Simulation summary

DFT (r2SCAN) gives permingeatite (Cu$_{3}$SbSe$_{4}$) a square root of the per-axis mean-square displacement (MSD) of Cu at 298 K of 0.132 Å, a square root of the per-axis mean-square displacement (MSD) of Sb at 298 K of 0.101 Å and a square root of the per-axis mean-square displacement (MSD) of Se at 298 K of 0.109 Å.

r2SCAN+U gives LiFe(PO4)(OH) [P-1] a max. phonon frequency of 3503 cm-1, a highest zone-center longitudinal optical phonon frequency of 3502 cm-1, a mean vibrational frequency of 605 cm-1, a Debye temperature Θ$_{D}$ based on the mean phonon frequency ⟨ω⟩ of 1160 K, a largest phonon DOS gap of 2304 cm-1 and a zero-point energy correction of 112.4 meV atom⁻¹.

r2SCAN + SOC gives 2H-WSe2 [P63/mmc] (remark: The undoped crystal's own electrons and holes change the coefficient by 10 μV/K or more up to 10¹⁸ per cm³ at 900 K, and the second set's often at heavier doping and lower temperature too. Those values hang on the gap, and on giving electrons and holes the same relaxation time. r2SCAN usually makes a gap too narrow. HSE06 gives these bands a gap of 1.40 eV) an equilibrium electron-hole pair density of the undoped crystal at 600 K of 3.5e+15 cm⁻³ and an equilibrium electron-hole pair density of the undoped crystal at 900 K of 2.3e+17 cm⁻³.

HSE06 + SOC gives AgCuIn2Te4 [I-42m] an equilibrium electron-hole pair density of the undoped crystal at 300 K of 8.9e+13 cm⁻³, an equilibrium electron-hole pair density of the undoped crystal at 600 K of 5.3e+16 cm⁻³ and an equilibrium electron-hole pair density of the undoped crystal at 900 K of 7.2e+17 cm⁻³.

HSE06 + SOC predicts that electrons in CuPt-ordered InGaAs2 [R3m] has a maximum power factor divided by relaxation time at 300 K of 0.76 ×10¹⁰ W/(m K² s), a maximum power factor divided by relaxation time at 600 K of 2.2 ×10¹⁰ W/(m K² s) and a maximum power factor divided by relaxation time at 900 K of 5.4 ×10¹⁰ W/(m K² s).

DFT (r2SCAN) predicts that monoclinic Mg$_{3}$Nb$_{2}$O$_{8}$ [C2/m] has a calculated lowest direct bandgap of 4.94 eV.

DFT (r2SCAN) predicts that Ca2Ge [Pnma] has a square root of the per-axis mean-square displacement (MSD) of Ca at 298 K of 0.118 Å and a square root of the per-axis mean-square displacement (MSD) of Ge at 298 K of 0.107 Å.

DFT (r2SCAN) predicts that tetragonal ZrP$_{2}$S$_{6}$ [P4$_{2}$/m] has a Zr c-axis RMS displacement at 298 K of 0.088 Å, a square root of the mean-square displacement (MSD) of Zr along an axis normal to c at 298 K of 0.113 Å, a P c-axis RMS displacement at 298 K of 0.091 Å, a square root of the mean-square displacement (MSD) of P along an axis normal to c at 298 K of 0.113 Å, a S c-axis RMS displacement at 298 K of 0.117 Å and a square root of the mean-square displacement (MSD) of S along an axis normal to c at 298 K of 0.134 Å.